DFT results

Task: estimate the hybrid DFT (HSE06) result for Al on Hf's site next to Ta on Hf's site in HfZrO4 [Pc] (an ordered alloy, in its lowest form at each charge) (remark: not checked against measurements).
Answer: change in formation energy at a hydrostatic volume change of -1.5% (charge 0) -137 meV, change in formation energy at a hydrostatic volume change of +1.5% (charge 0) 112 meV, change in formation energy at -2% biaxial strain in the (001) plane (charge 0) -278 meV, change in formation energy at +2% biaxial strain in the (001) plane (charge 0) 54 meV, change in formation energy at -1% strain under uniaxial stress along [100] (charge 0) 7 meV and change in formation energy at +1% strain under uniaxial stress along [100] (charge 0) -30 meV

Task: estimate the hybrid DFT (HSE06) result for a Mg–S defect pair (Mg_Si–S_C) in 4H-CSi (in its lowest form at each charge) (remark: not checked against measurements).
Answer: change in formation energy at a hydrostatic volume change of -1.5% (charge 0) 339 meV, change in formation energy at a hydrostatic volume change of +1.5% (charge 0) -333 meV, change in formation energy at -2% biaxial strain in the (001) plane (charge 0) 986 meV, change in formation energy at +2% biaxial strain in the (001) plane (charge 0) -967 meV, change in formation energy at -1% strain under uniaxial stress along [100] in the most favourable orientation (charge 0) 190 meV and change in formation energy at +1% strain under uniaxial stress along [100] in the most favourable orientation (charge 0) -196 meV

Q: What does hybrid DFT (HSE06) give for the Sb–vacancy pair (E center) (Sb_Ge–Va_Ge) in Ge (in its lowest form at each charge)?
A: The change in formation energy at a hydrostatic volume change of -1.5% (charge 0) is -74 meV, the change in formation energy at a hydrostatic volume change of +1.5% (charge 0) is 54 meV, the change in formation energy at -2% biaxial strain in the (001) plane in the most favourable orientation (charge 0) is -402 meV, the change in formation energy at +2% biaxial strain in the (001) plane in the most favourable orientation (charge 0) is -45 meV, the change in formation energy at -1% strain under uniaxial stress along [110] in the most favourable orientation (charge 0) is -151 meV and the change in formation energy at +1% strain under uniaxial stress along [110] in the most favourable orientation (charge 0) is -18 meV.

Task: estimate the hybrid DFT (HSE06) result for a S–Si defect pair (S_As–Si_As) in AsGa (in its lowest form at each charge).
Answer: change in formation energy at a hydrostatic volume change of -1.5% (charge 0) -27 meV, change in formation energy at a hydrostatic volume change of +1.5% (charge 0) 24 meV, change in formation energy at -2% biaxial strain in the (001) plane in the most favourable orientation (charge 0) -55 meV, change in formation energy at +2% biaxial strain in the (001) plane in the most favourable orientation (charge 0) 28 meV, change in formation energy at -1% strain under uniaxial stress along [110] in the most favourable orientation (charge 0) -13 meV and change in formation energy at +1% strain under uniaxial stress along [110] in the most favourable orientation (charge 0) 6 meV

Q: What does hybrid DFT (HSE06) give for a C–Sn defect pair (C_O–Sn_Ga) in beta-Ga₂O₃ (in its lowest form at each charge) (remark: not checked against measurements)?
A: The change in formation energy at a hydrostatic volume change of -1.5% (charge +1, Fermi level at the valence band top) is 191 meV, the change in formation energy at a hydrostatic volume change of +1.5% (charge +1, Fermi level at the valence band top) is -186 meV, the change in formation energy at -2% biaxial strain in the (001) plane (charge +1, Fermi level at the valence band top) is 718 meV, the change in formation energy at +2% biaxial strain in the (001) plane (charge +1, Fermi level at the valence band top) is -576 meV, the change in formation energy at -1% strain under uniaxial stress along [100] (charge +1, Fermi level at the valence band top) is 134 meV and the change in formation energy at +1% strain under uniaxial stress along [100] (charge +1, Fermi level at the valence band top) is -126 meV.

Q: What does hybrid DFT (HSE06) give for a La–F defect pair (La_Hf–Fᵢ) in monoclinic HfO₂ [P2₁/c] (in its lowest form at each charge) (remark: not checked against measurements)?
A: The change in formation energy at a hydrostatic volume change of -1.5% (charge -2, Fermi level at the valence band top) is 350 meV, the change in formation energy at a hydrostatic volume change of +1.5% (charge -2, Fermi level at the valence band top) is -307 meV, the change in formation energy at -2% biaxial strain in the (001) plane (charge -2, Fermi level at the valence band top) is 610 meV, the change in formation energy at +2% biaxial strain in the (001) plane (charge -2, Fermi level at the valence band top) is -501 meV, the change in formation energy at -1% strain under uniaxial stress along [100] (charge -2, Fermi level at the valence band top) is 127 meV and the change in formation energy at +1% strain under uniaxial stress along [100] (charge -2, Fermi level at the valence band top) is -124 meV.

Q: What does hybrid DFT (HSE06) give for a N–P defect pair (N_O–P_Si) in zircon-type HfO₄Si (in its lowest form at each charge) (remark: the supercell may bias an open shell's anisotropy; not checked against measurements)?
A: The change in formation energy at a hydrostatic volume change of -1.5% (charge +1, Fermi level at the valence band top) is 10 meV, the change in formation energy at a hydrostatic volume change of +1.5% (charge +1, Fermi level at the valence band top) is -10 meV, the change in formation energy at -2% biaxial strain in the (001) plane (charge +1, Fermi level at the valence band top) is 70 meV, the change in formation energy at +2% biaxial strain in the (001) plane (charge +1, Fermi level at the valence band top) is -70 meV, the change in formation energy at -1% strain under uniaxial stress along [100] in the most favourable orientation (charge +1, Fermi level at the valence band top) is 3 meV and the change in formation energy at +1% strain under uniaxial stress along [100] in the most favourable orientation (charge +1, Fermi level at the valence band top) is -31 meV.

Q: What does hybrid DFT (HSE06) give for a Pt–Zn defect pair (Pt_Si–Zn_Si) in Si (in its lowest form at each charge)?
A: The change in formation energy at a hydrostatic volume change of -1.5% (charge 0) is -23 meV, the change in formation energy at a hydrostatic volume change of +1.5% (charge 0) is 14 meV, the change in formation energy at -2% biaxial strain in the (001) plane in the most favourable orientation (charge 0) is -85 meV, the change in formation energy at +2% biaxial strain in the (001) plane in the most favourable orientation (charge 0) is -8 meV, the change in formation energy at -1% strain under uniaxial stress along [110] in the most favourable orientation (charge 0) is -34 meV and the change in formation energy at +1% strain under uniaxial stress along [110] in the most favourable orientation (charge 0) is -15 meV.

Task: estimate the hybrid DFT (HSE06) result for a P–P defect pair (P_Si–P_Si) in sinoite (N₂OSi₂) (in its lowest form at each charge) (remark: the pair may not be bound; not checked against measurements).
Answer: change in formation energy at a hydrostatic volume change of -1.5% (charge +2, Fermi level at the valence band top) -204 meV, change in formation energy at a hydrostatic volume change of +1.5% (charge +2, Fermi level at the valence band top) 191 meV, change in formation energy at -2% biaxial strain in the (001) plane (charge +2, Fermi level at the valence band top) -515 meV, change in formation energy at +2% biaxial strain in the (001) plane (charge +2, Fermi level at the valence band top) 415 meV, change in formation energy at -1% strain under uniaxial stress along [100] (charge +2, Fermi level at the valence band top) -110 meV and change in formation energy at +1% strain under uniaxial stress along [100] (charge +2, Fermi level at the valence band top) 112 meV

Q: What does hybrid DFT (HSE06) give for vanadium (V, which isn't a vacancy) on Zn's site in zinc-blende ZnS [F-43m] (in its lowest form at each charge) (remark: not checked against measurements)?
A: The change in formation energy at a hydrostatic volume change of -1.5% (charge +1, Fermi level at the valence band top) is 36 meV, the change in formation energy at a hydrostatic volume change of +1.5% (charge +1, Fermi level at the valence band top) is -36 meV, the change in formation energy at -2% biaxial strain in the (001) plane in the most favourable orientation (charge +1, Fermi level at the valence band top) is 93 meV, the change in formation energy at +2% biaxial strain in the (001) plane in the most favourable orientation (charge +1, Fermi level at the valence band top) is 53 meV, the change in formation energy at -1% strain under uniaxial stress along [110] in the most favourable orientation (charge +1, Fermi level at the valence band top) is 51 meV and the change in formation energy at +1% strain under uniaxial stress along [110] in the most favourable orientation (charge +1, Fermi level at the valence band top) is 15 meV.

Task: estimate the hybrid DFT (HSE06) result for a N–N defect pair (N_O–N_O) in low quartz (O₂Si) (in its lowest form at each charge) (remark: the supercell may bias an open shell's anisotropy; depends on the cell's size; not checked against measurements).
Answer: change in formation energy at a hydrostatic volume change of -1.5% (charge +1, Fermi level at the valence band top) -116 meV, change in formation energy at a hydrostatic volume change of +1.5% (charge +1, Fermi level at the valence band top) 136 meV, change in formation energy at -2% biaxial strain in the (001) plane (charge +1, Fermi level at the valence band top) -338 meV, change in formation energy at +2% biaxial strain in the (001) plane (charge +1, Fermi level at the valence band top) 457 meV, change in formation energy at -1% strain under uniaxial stress along [100] in the most favourable orientation (charge +1, Fermi level at the valence band top) -163 meV and change in formation energy at +1% strain under uniaxial stress along [100] in the most favourable orientation (charge +1, Fermi level at the valence band top) 30 meV

Q: What does hybrid DFT (HSE06) give for a S–Si defect pair (S_N–Si_B) in zincblende BN (in its lowest form at each charge) (remark: not checked against measurements)?
A: The change in formation energy at a hydrostatic volume change of -1.5% (charge 0) is 721 meV, the change in formation energy at a hydrostatic volume change of +1.5% (charge 0) is -705 meV, the change in formation energy at -2% biaxial strain in the (001) plane in the most favourable orientation (charge 0) is 1159 meV, the change in formation energy at +2% biaxial strain in the (001) plane in the most favourable orientation (charge 0) is -1616 meV, the change in formation energy at -1% strain under uniaxial stress along [110] in the most favourable orientation (charge 0) is 231 meV and the change in formation energy at +1% strain under uniaxial stress along [110] in the most favourable orientation (charge 0) is -506 meV.